Computed values

Ga₃Se₂S (space group #156); r2SCAN+D3(BJ); formation enthalpy: -0.72 eV per atom
In4SiC4 (space group P63mc); vdW-DF-cx (remark: doubtful: it includes the strain energy of another functional's geometry); formation enthalpy: 0.87 eV per atom
Lu₂PBi (space group #129); SOGGA11; formation enthalpy: -1.07 eV per atom
Hf₄CO (space group #25); MS-B86bl (remark: doubtful: it includes the strain energy of another functional's geometry); formation enthalpy: -1.16 eV per atom